Calculated properties

nitrogen–niobium neutral-atom pair in isolation, lowest electronic state found, unrestricted calculation by scalar-relativistic r2SCAN => N↑ − N↓ at 0.45 Å separation 2, N↑ − N↓ at 0.5 Å separation 2, N↑ − N↓ at 0.6 Å separation 2, N↑ − N↓ at 0.7 Å separation 2, N↑ − N↓ at 1.1 Å separation 2, N↑ − N↓ at 1.2 Å separation 2